Simulation summary

Compound, Case, Theory, Remark, Result
α-cristobalite SiO2(101) with 4.9 single silanols per nm², "reaction O-AlMeCl* + OH → O-AlCl(OH)* + Me (ligand's substitution by a radical; following O-H* + AlMe2Cl → O-AlMeCl* + CH4; the grafted Al is bonded to one O and one OH of the surface), 1.63 nm² cell", r2SCAN+rVV10, the saddle may be that of another motion, Bader charge of the reacting Al atom at the transition state 2.53 e; Bader charge of the reacting C atom at the transition state -0.31 e; Bader charge of the reacting O atom at the transition state -1.31 e
5-fold site of α-AlF3(01-12), "ligand transfer F* + Ga(NMe2)3 → NMe2* + GaF(NMe2)2, which hands NMe2 to a top Al atom (originally bonded to 5 F), periodic surface cell, 1.92 nm² in area", r2SCAN+rVV10, the saddle may be that of another motion, Bader charge of the reacting Al atom at the transition state 2.63 e; Bader charge of the reacting F atom at the transition state -0.81 e; Bader charge of the reacting Ga atom at the transition state 1.73 e; Bader charge of the reacting N atom at the transition state -1.40 e